## tetragonal lanthanum oxychloride
r2SCAN results
density: 5.38 g/cm³
energy above competing phases: -206 meV/atom
cohesive energy: 6.19 eV/atom
observed: density = 5.41 g/cm³ (PbFCl type, X-ray density from lattice constants, X-ray diffraction)

## monoclinic Rh3 Si2 Te4 [P21/c, no. 14]
r2SCAN results
magnetic moment: 0.0 μB per atom